Calculated properties

| Crystal | Case | Theory | Remark | Length of the shortest adsorbate-to-surface N-Mo bond [Å] |
|---|---|---|---|---|
| N2O adsorbed on the Mo(110)(2×1)-O surface with O in threefold hollows at 1/2 ML | not dissociated, surface concentration 0.89E14 cm-2 | vdW-DF2 | at best metastable, as a reacted form is lower in r2SCAN+rVV10 | 2.10 |